crystal & symmetry & case & method & electron work function [eV] \\
\hline
tetragonal Ti$_3$GaN(101) surface & P4/mbm & 13.5 Å film & optPBE-vdW & 3.6 \\